Computed values

[HSE06] monoclinic InAlS2 [C2/c]: enthalpy of formation = -0.9 eV/atom
[r2SCAN+D3(BJ)] rhombohedral ZnHfO3 [R-3]: enthalpy of formation = -2.8 eV/atom
[PET-OMAD-S (machine-learned potential)] rhombohedral Ca2AuN [R3m]: enthalpy of formation = -0.8 eV/atom
[PET-MAD-S 1.6 (machine-learned potential)] cubic BaSnF6 [Fm-3m]: enthalpy of formation = -3.3 eV/atom
[LDA] cubic AlIn3N4 [Pm-3m]: enthalpy of formation = -0.2 eV/atom
[PBEsol] cubic MgRh3B [Pm-3m]: enthalpy of formation = -0.4 eV/atom
[r2SCAN] monoclinic AgMgAlTe3 [Cm]: enthalpy of formation = -0.6 eV/atom
[PBEsol] orthorhombic BaAs2InS4 [I222]: enthalpy of formation = -0.7 eV/atom
[r2SCAN] monoclinic Cs2K2Cd4AsP3 [Cm]: enthalpy of formation = -0.5 eV/atom
[HSE06] hexagonal Mo2P3 [P-6m2] (remark: doubtful: it includes the strain energy of another functional's geometry): enthalpy of formation = -0.6 eV/atom
[r2SCAN] CrNi2 [Cmcm]: enthalpy of formation = 0.1 eV/atom
[r2SCAN] tetragonal VGeP [P4/nmm]: enthalpy of formation = -0.3 eV/atom
[r2SCAN+SOC] cubic IrRh3In4 [Im-3m]: enthalpy of formation = -0.4 eV/atom
[PBEsol] MgYCu2 [Fm-3m]: enthalpy of formation = -0.2 eV/atom
[rMS-RPBEl] cubic TaMoZn4 [F-43m]: enthalpy of formation = -0.1 eV/atom
[PET-MAD-S 1.6 (machine-learned potential)] rhombohedral TiSi3C4 [R3m]: enthalpy of formation = -0.3 eV/atom